DFT results

anatase TiO₂:Sb,N (1 Sb replacing Ti, 1 N replacing O, 16-formula-unit cell) (cell relaxed to zero stress, most favorable configuration found, in space group Pm) was studied in r2SCAN+rVV10 (remark: not checked against measurements), where its shortest lattice constant equals 3.781 Å, its middle lattice constant equals 3.791 Å, its longest lattice constant equals 9.595 Å, its volume per formula unit equals 34.39 Å³ and its largest displacement from an ideal site equals 0.11 Å.